Cl–H bond scission in HCl* to give Cl* and H* on Si-terminated tetragonal MoSi2(112) in the presence of 9.7 preadsorbed F per nm², 1.24 nm² cell by rev-vdW-DF2 (remark: the surface itself rearranges; may include a further rebuilding of the surface) -> d_TS(Cl-H), breaking bond 1.58 Å, magnitude of the imaginary vibrational wavenumber at the saddle point, slab kept rigid 912 1/cm, net Bader charge of the adsorbate at the transition state -0.28 e, ZPE difference between transition state and initial state -0.11 eV
HCl* + * → Cl* + H* on W(110), with * a surface site by rev-vdW-DF2 (remark: the saddle is mainly another motion than the bond's breaking) -> d_TS(Cl-H), breaking bond 1.32 Å, magnitude of the imaginary vibrational wavenumber at the saddle point, slab kept rigid 234 1/cm, net Bader charge of the adsorbate at the transition state -0.03 e